Simulation summary

La2YS3 (P-3m1, trigonal) | DFT-r2SCAN | ⟨V_Bader⟩(La): 22.6 Å^3 | ⟨V_Bader⟩(Y): 15.5 Å^3 | ⟨V_Bader⟩(S): 27.7 Å^3
CaMg30TiO32 (P4/mmm, tetragonal) | r²SCAN+U | ⟨V_Bader⟩(Ca): 9.7 Å^3 | ⟨V_Bader⟩(Mg): 4.5 Å^3 | ⟨V_Bader⟩(Ti): 9.5 Å^3 | ⟨V_Bader⟩(O): 14.2 Å^3